First-principles data

Calculations on Pb2SnCa3Se6 (C2/m) with LDA (remark: doubtful: it includes the strain energy of another functional's geometry) yield a mixing energy relative to CaPbSe2 and CaSnSe2 in the P4/mmm structure of 0.481 meV/atom.